| formula | space group | functional | remark | lowest Γ-point phonon frequency excluding acoustic modes (imaginary reported as negative) [cm⁻¹] |
|---|---|---|---|---|
| Sc5As4Se | I4/m | PBEsol | - | 107.2 |
| LaZrNi2Ge2 | P-3m1 | PET-OMat-S (machine-learned potential) | - | 44.87 |
| LaRhNiGa2 | P4/nmm | PBEsol | - | 58.34 |
| NbW2Si6 | I4/mmm | PBEsol | - | 117.7 |
| AuCuF6 | P21/c | SevenNet-0 (machine-learned potential) | - | 42.01 |
| Au2SiTe4 | I-42m | PET-OMat-S (machine-learned potential) | - | 35.02 |
| Ca2NF | Fd-3m | PBEsol | - | 107.8 |
| Ti2Au3 | P4/nmm | PBEsol | - | 50.99 |
| MgHfZrZn | P4mm | PET-OMat-S (machine-learned potential) | - | 95.59 |
| SrRh2Sn2 | P4/nmm | PET-OMAD-S (machine-learned potential) | - | 40.63 |
| NbS2F2 | P-1 | PET-MAD-S 1.6+D3(BJ) (machine-learned potential) | - | 113.3 |
| Ta2NbW3Mo6 | Immm | PET-OMat-S (machine-learned potential) | - | 118.1 |
| In2Al3P2As3 | Imm2 | SevenNet-0 (machine-learned potential) | - | 43.47 |
| Sr4S3 | R-3m | PET-MAD-S 1.6 (machine-learned potential) | - | 52.11 |
| Ga2AlN2As | Imm2 | MACE-MPA-0 (machine-learned potential) | doubtful: it relaxed to a cell whose proportions differ from the given one's by over 8% | 97.12 |
| Hf2Ni2AlSb | I-42d | PBEsol | - | 90.67 |
| CaRuNiGa2 | I-4m2 | MACE-MPA-0 (machine-learned potential) | - | 83.72 |
| Pd5Se | C2/m | PBEsol | - | 39.38 |
| Fe3Al2Si | P63/mmc | MACE-MPA-0 (machine-learned potential) | - | 97.46 |
| LaMnTiGe2 | I-4m2 | PBEsol | - | 106.8 |
| NiAgCu2Al6 | P3m1 | EAM (force field) | - | 35.83 |
| LaIrZn | Pnma | PET-OMAD-S (machine-learned potential) | - | 53.11 |
| La3Cu | P4/mmm | PBEsol | - | 49.34 |
| CoNi3Cu2 | P-3m1 | PET-OMat-S (machine-learned potential) | - | 111.2 |
| Sb2Te5 | C2/m | rVV10 | - | 38.05 |
| InAl2NP2 | I-4m2 | PBEsol | - | 79.32 |
| HgZn2S3 | R3m | SevenNet-0 (machine-learned potential) | - | 39.12 |
| Nb2RuAl3 | P63/mmc | MACE-MPA-0 (machine-learned potential) | - | 72.85 |
| ScZrRuFe | F-43m | MACE-MPA-0 (machine-learned potential) | - | 167.0 |
| Ti6MoCu | I4/mmm | EAM (force field) | doubtful: it relaxed to a cell whose proportions differ from the given one's by over 8% | 127.3 |
| Pd5CuIn4 | P4/mmm | PBEsol | - | 47.88 |
| SrCuBiSe3 | P21/m | PET-OMat-S+D3(BJ) (machine-learned potential) | - | 37.22 |